Computed values

With r2SCAN+rVV10, we obtain for Cmmm Ta5B6(010) on I4/mcm Hf2Si(001) a shortest distance across the interface of 2.33 Å.

Calculations on GeSn (12.5% Sn)/SiGe (37.5% Ge), coherently strained to (001)-oriented Ge0.96875Sn0.03125 with HSE06 with spin–orbit coupling yield a hole barrier from Ge0.875Sn0.125 into Si0.625Ge0.375 of 0.526 eV and a calculated bandgap of Si0.625Ge0.375 of 0.517 eV.

With r2SCAN+rVV10 with HSE06 band edges, we obtain for the interface between CuZn (110) and silica (0001) (quartz structure) an electron Schottky barrier of 2.68 eV.

With r2SCAN+rVV10 with HSE06 band edges, we obtain for a Fm-3m Co2MnSi (111)/R-3m gallium germanium telluride (0001) Schottky contact (remark: this method failed a lab check: a barrier's change between two metals on one substrate) an electron Schottky barrier of 0.223 eV and a hole Schottky barrier of 0.581 eV.

With r2SCAN+rVV10 with HSE06 band edges, we obtain for a boron nitride/molybdenum disulfide van der Waals heterostructure (remark: this method failed a lab check: barrier for holes) a hole barrier from MoS2 into BN of 0.465 eV.

Calculations on P63mc zinc oxide (10-10) covered by 4H silicon carbide (11-20) with r2SCAN+rVV10 yield a work of separation of 2.65 J m-2, a shortest distance across the interface of 1.68 Å and an interface dipole potential step ΔV of 1.08 eV.

With r2SCAN+rVV10 with HSE06 band edges, we obtain for Fddd BaAu2P4 (011) grown on P63/mmc molybdenum diselenide (0001) a hole barrier from BaAu2P4 into MoSe2 of 0.649 eV and an electron barrier from MoSe2 into BaAu2P4 of 0.0140 eV.

With r2SCAN+rVV10, we obtain for P3221 silica (01-11) covered by C2/m HgCdO2 (11-1) a shortest distance across the interface of 1.65 Å.